According to DFT (PBEsol), NiRhScY (F-43m, cubic) has a formation energy from the elements of -0.62 eV atom⁻¹.

According to DFT (LDA), LuPdSi (P6₃/mmc, hexagonal) (remark: doubtful: it includes the strain energy of another functional's geometry) has a formation energy from the elements of -0.93 eV atom⁻¹.

According to SCAN, Mo4SiC2P (P-6m2) (remark: doubtful: it includes the strain energy of another functional's geometry) has a formation energy from the elements of -0.10 eV atom⁻¹.

According to DFT (PBEsol), BaBi₂Ca₂ (P-3m1, trigonal) has a formation energy from the elements of -0.94 eV atom⁻¹.

At the DFT (PBEsol) level, AcHNaP (P4/nmm, tetragonal) shows a formation energy from the elements of -0.80 eV atom⁻¹.

According to DFT (PBEsol), V4Rh (I4/m) has a formation energy from the elements of -0.27 eV atom⁻¹.

At the hybrid DFT (HSE06) level, Au₂LaPb₂ (I4/mmm, tetragonal) shows a formation energy from the elements of -0.39 eV atom⁻¹.

At the hybrid DFT (HSE06) level, Ta2Hf2Ru (I4/mmm) (remark: doubtful: it includes the strain energy of another functional's geometry) shows a formation energy from the elements of -0.15 eV atom⁻¹.

At the DFT (PBEsol) level, Al₃CdGe₂Y₃ (P-62m, hexagonal) shows a formation energy from the elements of -0.60 eV atom⁻¹.

According to SCAN+rVV10, PtSiTa (P6₃mc, hexagonal) has a formation energy from the elements of -0.67 eV atom⁻¹.

At the hybrid DFT (HSE06) level, AgCu₂NaSe₂ (P-3m1, trigonal) (remark: doubtful: it includes the strain energy of another functional's geometry) shows a formation energy from the elements of -0.49 eV atom⁻¹.

At the DFT (PBEsol) level, CuFe₂MnNi₆Pt₂ (I4mm, tetragonal) shows a formation energy from the elements of -0.03 eV atom⁻¹.

According to PET-OMat-S (machine-learned potential), AlN₂VZr₂ (Imm2, orthorhombic) has a formation energy from the elements of -0.81 eV atom⁻¹.

At the PET-OMat-S (machine-learned potential) level, CdMg₂N₂ (I4/mmm, tetragonal) shows a formation energy from the elements of -0.33 eV atom⁻¹.

According to DFT (r2SCAN), Sc3Se2O2 (C2/m) has a formation energy from the elements of -2.58 eV atom⁻¹.

At the AM05 level, Ge₂Sn₃ (Imm2, orthorhombic) shows a formation energy from the elements of 0.05 eV atom⁻¹.

At the PET-OMAD-S (machine-learned potential) level, Cs2Ca2AsP (P4mm) shows a formation energy from the elements of -0.86 eV atom⁻¹.

According to optB86b-vdW, CaGaLuSi (Amm2, orthorhombic) has a formation energy from the elements of -0.60 eV atom⁻¹.

According to r²SCAN+D3(BJ)-ATM, GeLa₄O₁₈SiTi₄ (Cm, monoclinic) has a formation energy from the elements of -3.42 eV atom⁻¹.

At the revTPSS level, Ir₃Mo₄Rh (I4/mmm, tetragonal) (remark: doubtful: it includes the strain energy of another functional's geometry) shows a formation energy from the elements of -0.28 eV atom⁻¹.

According to r²SCAN+D3(BJ), Cd₂S₂SnTe (P3m1, trigonal) has a formation energy from the elements of -0.48 eV atom⁻¹.

At the DFT (PBEsol) level, Lu₂NiZn (Amm2, orthorhombic) shows a formation energy from the elements of -0.36 eV atom⁻¹.

According to PET-OMAD-S (machine-learned potential), Ba₂Cl₆RbTl (R3, rhombohedral) has a formation energy from the elements of -2.09 eV atom⁻¹.

At the DFT (r2SCAN) level, delafossite CoPdO2 (R-3m) shows a formation energy from the elements of -1.08 eV atom⁻¹.